DFT results

Formula, Space group, Theory, Result
rock-salt HfC, -, SCAN, mean density of states in a window of roughly ±0.2 eV centred on E_F 0.122 states/eV per atom
WMo₂N₃, P6̄m2, PET-OMat-S (machine-learned potential), G_H 218.5 GPa; E_VRH 542.5 GPa; elastic stiffness c11 554.7 GPa; elastic stiffness c12 220.0 GPa; elastic stiffness c13 218.3 GPa; elastic stiffness c33 749.9 GPa